Computed values

Ba4BiSe2 [I41/amd], La_Ba defect, 1-in-16 replacement
functional: r2SCAN
unit cell dimension a: 10.63 angstrom
lattice parameter c: 10.39 angstrom
average nearest-neighbor distance at the 6-coordinate dopant site: 3.356 angstrom
volumetric strain based on volume per atom: -1.669 %

ScZrTi2P2 [I4mm]
functional: r2SCAN
volume per atom: 16.5 Å3/atom